Simulation summary

[DFT (r2SCAN)] Zn2Sr2As3(111) (C2/m): ionization potential = 3.36 eV
[DFT (r2SCAN)] GaF3(001) (C2/m): ionization potential = 10.97 eV